First-principles data

Q: What does r2SCAN+rVV10 give for monoclinic ordered GeTe0.75Se0.25 in P2/c, monoclinic (remark: has imaginary modes; without LO-TO splitting)?
A: The ω_max(Γ) is 190 1/cm.

Task: estimate the r2SCAN+U+rVV10 result for monoclinic Cl6 K1 Mn2 Tl1 in C2/c, monoclinic (remark: has imaginary modes; without LO-TO splitting).
Answer: ω_max(Γ) 319 1/cm